First-principles data

We ran HSE06 on a Ga vacancy near the Al2SiO5/GaN(0001) interface (4.1 Å into the GaN from interface 2, the N face, (000-1), of GaN against Al2SiO5, at a site bonded to 4 N) (remark: one site in one model; this method missed its lab check) and found that its defect effective U parameter centered on charge state 0 is 0.56 eV and its defect effective U parameter centered on charge state -1 is 0.39 eV.

We ran r2SCAN on a Si vacancy near the interface of HfSiO4 on Si(001) (8.6 Å into the Si from interface 1, the upper (001) face of Si against HfSiO4, at a site bonded to 4 Si) (remark: one site in one model; the defect moves or rebonds away from this site; not converged with the cell's size; the same calculation in HSE06 missed its lab check) and found that its defect effective U parameter centered on charge state 0 is 0.35 eV, its defect effective U parameter centered on charge state -1 is 0.39 eV and its defect effective U parameter centered on charge state -2 is 0.79 eV.

We ran HSE06 on an O interstitial near where SiO2 meets the (1-100) face of GaN (0.7 Å into the amorphous SiO2 from interface 1, bonded to 2 Ga + 1 Si at charge +2, bonded to 1 Ga + 1 Si at charge -2) (remark: one site in one model; this method missed its lab check) and found that its defect effective U parameter centered on charge state -1 is -0.05 eV.

We ran HISS on an O vacancy near the interface of HfO2 on Ge(001) (0.4 Å into the amorphous HfO2 from interface 1, the upper (001) face of Ge against HfO2, at a site bonded to 2 Ge + 1 Hf) (remark: one site in one model; includes a wider rearrangement of the stack; the carrier is trapped on other atoms nearby; the same calculation in HSE06 missed its lab check) and found that its defect effective U parameter centered on charge state 0 is 1.74 eV.

When C on Hf's site near the interface of monoclinic HfO2(001) on amorphous SiO2 (0.4 Å into the monoclinic HfO2 from interface 2, at a site bonded to 7 O) is calculated with TASK (remark: one site in one model; includes a wider rearrangement of the stack; involves a charge at which the stack's own anions bond to each other; the same calculation in HSE06 missed its lab check), the defect effective U parameter centered on charge state +1 is -0.10 eV.

We ran HSE06 on a missing As atom near the Al2O3/GaAs(001) interface, As-terminated on the GaAs side (6.5 Å into the GaAs from interface 1, the upper As-terminated (001) face of GaAs against Al2O3, at a site bonded to 4 Ga) (remark: one site in one model; the defect moves or rebonds away from this site; not converged with the cell's size; this method missed its lab check) and found that its defect effective U parameter centered on charge state -1 is 0.44 eV and its defect effective U parameter centered on charge state -2 is -0.53 eV.

When interstitial H close to the interface of Al2O3 on the In-terminated (001) surface of InP (0.7 Å into the amorphous Al2O3 from interface 2, the lower cation-terminated (001) face of InP against Al2O3, bonded to 1 O at charge +1, bonded to 1 In at charge -1) is calculated with HISS (remark: one site in one model; includes a wider rearrangement of the stack; the H stays a proton, with its electrons on the stack's own atoms; its depth differs with its charge; the same calculation in HSE06 missed its lab check), the defect effective U parameter centered on charge state 0 is -1.70 eV.